Computed values

CaFeO3 (Imma) by r²SCAN+U → formation enthalpy -2.22 eV per atom
CuCoO2 delafossite by PBE → formation enthalpy -0.87 eV per atom
KBa2Br5 (potassium barium bromide) (I4/mcm) by r²SCAN+rVV10 → formation enthalpy -2.36 eV per atom
TiFe5Si2 (R-3m) by r²SCAN+rVV10 → formation enthalpy -0.34 eV per atom
LiPdBe (P4mm) by r2SCAN → formation enthalpy -0.35 eV per atom
FeReO4 (iron rhenium oxide) (Immm) by r2SCAN → formation enthalpy -1.68 eV per atom
LiVO3 (C2/c) by PBE → formation enthalpy -2.36 eV per atom
Cu2MnFeS4 (copper manganese iron sulfide) (I-4) by r2SCAN → formation enthalpy -0.60 eV per atom
Y5Fe10Ir3 (C2/m) by PBE → formation enthalpy -0.30 eV per atom
Tl2HgTe4 (I-42d) by r²SCAN+rVV10 → formation enthalpy -0.16 eV per atom
Cu2MgO4 (copper magnesium oxide) (P-1) by LDA → formation enthalpy -1.28 eV per atom
MnVI5 (P-1) by r²SCAN+U+rVV10 → formation enthalpy -0.68 eV per atom
Sr2Mn2NiSb4 (P4mm) by r2SCAN → formation enthalpy -0.68 eV per atom
K2LiGaAs2 (potassium lithium gallium arsenide) (Pmmn) by r²SCAN+rVV10 → formation enthalpy -0.64 eV per atom
Pt2SeBr2 (I-4m2) by rev-vdW-DF2 → formation enthalpy -0.23 eV per atom
Ac2MgGeO6 (Fm-3m) by r2SCAN → formation enthalpy -3.12 eV per atom